InAl₃PSb₃ [R3m, #160]
functional: PBE0
calculated smallest valence-to-conduction band gap at the same k-point: 1.541 eV

Ag₂CdSiSeTe₃ [P1, #1], P1 order with 42% unlike pairs
functional: LDA
remark: doubtful: it includes the strain energy of another functional's geometry
ΔE relative to the Cm ordered structure (50% unlike pairs): 2.360 meV/atom

MnHfF₆ [R3̄, #148]
functional: MACE-MPA-0 (machine-learned potential)
remark: doubtful
incompressibility: 86 GPa

cadmium iron oxide [Imma, #74]
functional: LDA
maximum site-projected spin moment: 3.584 μ_B

LaSO [Cmce, #64], -3.6% biaxial strain in the (010) plane
functional: r2SCAN
strain-induced change in total energy: 28.80 meV/atom
mean in-plane normal stress in the tension-positive convention: -6.700 GPa

1T-SnSe2 [P-3m1], -0.75% biaxial strain in the (10-10) plane
functional: LDA
remark: doubtful
hole conductivity effective mass (directional harmonic mean): 0.408 m₀

FeBi₂F₈ [C2/m, #12]
functional: r2SCAN0
net magnetic moment μ: 0.4 Bohr magnetons per atom

Cd₄ZnS₅ [I4̄m2, #119]
functional: r2SCAN
conduction-band effective mass: 0.16 m₀

PdV₂AsTe [P2₁/m, #11]
functional: SevenNet-0 (machine-learned potential)
E_f: -0.4 eV per atom

BeHg₃Te₄ [I4̄2m, #121]
functional: PBEsol
incompressibility: 46 GPa

Ba₄Mg₃Cd [P4/mmm, #123]
functional: HSE06
incompressibility: 17 GPa

rock-salt LaSb [Fm-3m]
functional: r2SCAN
calculated band-gap energy: 0.0 eV
observed: band gap = 0 eV (NaCl type, a metal, no gap)